First-principles data

formula	space group	theory	formation enthalpy [eV/atom]	experimental value
NaMg2Pd2Pt	Cmmm	r2SCAN	-0.4	-
Li2La2Ge3	Cmcm	r2SCAN+rVV10	-0.8	-
LuAu2Si2	I4/mmm	r2SCAN	-0.5	-
chalcopyrite cadmium silicon arsenide	I-42d	r2SCAN+rVV10	-0.2	formation enthalpy = -74.5 kJ/mol
NaTl3Se4	Cccm	r2SCAN+rVV10	-0.5	-
Ca2(NO3)(OH)3	P-62m	r2SCAN	-1.7	-
SmVO4	I41/a	r2SCAN	-3.3	-
RbCaAs	P4/nmm	r2SCAN	-1.0	-
BiTi2NCl2	P2/m	optB86b-vdW	-1.5	-
Nb (niobium)	-	r2SCAN	0.0	-
Rb2ScInO4	R-3m	r2SCAN	-2.3	-
Pb2SbTe	P4/mmm	r2SCAN	-0.2	-
BaGa2Ge2	I4/mmm	r2SCAN+rVV10	-0.4	-
KAuSe2	P4/mbm	r2SCAN+rVV10	-0.7	-
LaCuPO	P4/nmm	r2SCAN	-2.0	-
PaNi4InH	F-43m	r2SCAN	-0.3	-
PdTe3Se2	P-3m1	r2SCAN+rVV10	-0.2	-
Zn2GeSiSb4	I-4	r2SCAN+rVV10	0.0	-
K2Sn2BiAs	P21	r2SCAN	-0.4	-
HfGeTe2Se	C2/m	r2SCAN+rVV10	-0.8	-
CsNbMoO6	P41	r2SCAN	-2.5	-
PtPbBi	Fmmm	r2SCAN+rVV10	-0.1	-
InGeP	P3m1	r2SCAN	-0.2	-
RhIrCuSn	F-43m	PBEsol	-0.2	-